Computed values

Within PBE+D3, the Sn_In defect in CuPt-ordered InGaSb₂ (dopant: Sn, 14.3%) is found to have a DOS within ~0.4 eV of EF of 0.124 states/eV per atom.

Within GGA-PBEsol, HfTiV2O8 in Pm is found to have a DOS within ~0.4 eV of EF of 0.226 states/eV per atom, a near-EF spin polarization of 73.89 %, a largest atomic spin magnetic moment of 1.006 Bohr magnetons and a mixing enthalpy with respect to Pmc21 TiVO₄ and Pmc21 HfVO₄ of -0.646 meV atom⁻¹.

Within GGA-PBEsol, a neutral As-on-Ga antisite in La2GaAl2As in Imm2 (30-atom cell) is found to have a DOS within ~0.4 eV of EF of 0.395 states/eV per atom.

The Liᵢ⁰ defect in Sn₄SiGe₃ in P3m1 (supercell of 32 atoms) was studied in RPBE, where its DOS within ~0.4 eV of EF equals 0.161 states/eV per atom.

Sc₂AgAl in Fm3̄m was studied in LDA (VWN) (remark: doubtful), where its DOS within ~0.4 eV of EF equals 0.862 states/eV per atom.

Within GGA-PBE, Ti2GaAl in Pmmm (under +1% of biaxial strain in the (001) plane ({100} on the underlying tetragonal axes)) is found to have a DOS within ~0.4 eV of EF of 0.832 states/eV per atom.

Pb substituting for Al in Li2AgAl in F-43m (1 in 8) was studied in PW91, where its DOS within ~0.4 eV of EF equals 0.332 states/eV per atom.

Within rev-vdW-DF2, Al substituting for Sn (site 1 of 3) in CuSn3O4 in P4mm (8.33% Al) is found to have a DOS within ~0.4 eV of EF of 0.116 states/eV per atom.

The v_Sc⁰ defect (12-fold site) in ScBAs₂ in Cm (supercell of 36 atoms) was studied in r2SCAN meta-GGA, where its DOS within ~0.4 eV of EF equals 0.300 states/eV per atom.

Within DFT-LDA, the Ag_Fe defect in bcc Fe (substituted fraction x = 1/32) is found to have a DOS within ~0.4 eV of EF of 1.037 states/eV per atom, a near-EF spin polarization of 16.78 % and a largest atomic spin magnetic moment of 2.192 Bohr magnetons.

Within DFT-LDA, Zr₂Ti₂CN₃ in R3̄m is found to have a DOS within ~0.4 eV of EF of 0.334 states/eV per atom.

Within GGA-PBEsol, a neutral B interstitial in TaP2 in I4/mmm (27-atom cell) is found to have a DOS within ~0.4 eV of EF of 0.378 states/eV per atom.

Within r2SCAN meta-GGA, the Mo_Ti defect (site 1 of 2) in HfTiSi₃Ge in Cm (substituted fraction x = 1/4) is found to have a DOS within ~0.4 eV of EF of 0.350 states/eV per atom.

Ti₂CGe MAX phase in P6₃/mmc was studied in r2SCAN meta-GGA, where its DOS within ~0.4 eV of EF equals 0.400 states/eV per atom.

Within GGA-PBE, the Sr_Bi⁰ defect in Sr₄Bi₃ in I4̄3d (supercell of 28 atoms) is found to have a DOS within ~0.4 eV of EF of 0.147 states/eV per atom.

Bi substituting for Nb in NbS2 in P63/mmc (1 in 8) was studied in vdW-DF (remark: doubtful: the cells may differ in a second way, such as a distortion that only some of them made, so their differences needn't come from the stated change), where its DOS within ~0.4 eV of EF equals 0.545 states/eV per atom.

Mn substituting for Fe (next to 4 Co and 4 Ni) in Fe5Co4Ni in Cmmm (20% Mn) was studied in WC, where its DOS within ~0.4 eV of EF equals 0.833 states/eV per atom, its near-EF spin polarization equals -48.93 %, its net spin magnetic moment per cell equals 21.7 Bohr magnetons and its largest atomic spin magnetic moment equals 3.084 Bohr magnetons.

Within DFT-LDA, Pd₆ZnPb in P4/mmm is found to have a DOS within ~0.4 eV of EF of 0.812 states/eV per atom.

Sc substituting for Hf in HfTi2C3 in P-3m1 (1 in 4) was studied in GGA-PBE, where its DOS within ~0.4 eV of EF equals 0.176 states/eV per atom.

Within rev-vdW-DF2, the Ge_Si defect (next to 2 Ni, 4 Pt and 5 Si) in PtNiSi₂ in Pm (dopant: Ge, 16.7%) is found to have a DOS within ~0.4 eV of EF of 0.304 states/eV per atom.

Within GGA-PBEsol, the v_N⁰ defect (next to 4 Ti and 2 Zr) in Zr₃Ti₅N₄ in Amm2 (supercell of 24 atoms) is found to have a DOS within ~0.4 eV of EF of 0.640 states/eV per atom.

Sr₂TiRuO₆ in P4/mmm was studied in r2SCAN meta-GGA, where its DOS within ~0.4 eV of EF equals 0.365 states/eV per atom.

Fe₄RhCo₃ in P4/mmm was studied in GGA-PBEsol, where its DOS within ~0.4 eV of EF equals 0.813 states/eV per atom, its near-EF spin polarization equals -54.01 % and its largest atomic spin magnetic moment equals 2.819 Bohr magnetons.

Within GGA-PBEsol, the S_N defect in Ti₂InN in P6₃/mmc (substituted fraction x = 1/8) is found to have a DOS within ~0.4 eV of EF of 0.540 states/eV per atom.

Within rev-vdW-DF2, NbWSe3Te in P3m1 (remark: doubtful) is found to have a DOS within ~0.4 eV of EF of 0.476 states/eV per atom.

SnSi₂Ge₅ in P4̄2m was studied in GGA-PBE, where its DOS within ~0.4 eV of EF equals 0.048 states/eV per atom and its mixing enthalpy with respect to P4̄3m Si₃Ge₅ and P4̄3m Sn₃Ge₅ equals 28.89 meV atom⁻¹.

Within GGA-PBEsol, L21 VFe₂Al is found to have a DOS within ~0.4 eV of EF of 0.314 states/eV per atom.

The Nᵢ⁰ defect in WRh₃ in P6₃/mmc (biaxially strained by +1% in the (0001) plane, cell of 24 atoms) was studied in GGA-PBE, where its DOS within ~0.4 eV of EF equals 0.763 states/eV per atom.

Within AM05, L12 LaPb₃ is found to have a DOS within ~0.4 eV of EF of 0.613 states/eV per atom.

Nb₂CN in P3m1 was studied in r2SCAN meta-GGA, where its DOS within ~0.4 eV of EF equals 0.593 states/eV per atom.

Within GGA-PBEsol, the v_Si⁰ defect (next to 1 C) in Si₇C in P4̄3m (supercell of 32 atoms) is found to have a DOS within ~0.4 eV of EF of 0.229 states/eV per atom.

Mn₂FeCoNi₁₂ in I4/mmm was studied in PBE+rVV10L, where its DOS within ~0.4 eV of EF equals 1.024 states/eV per atom, its near-EF spin polarization equals -37.02 % and its largest atomic spin magnetic moment equals 3.249 Bohr magnetons.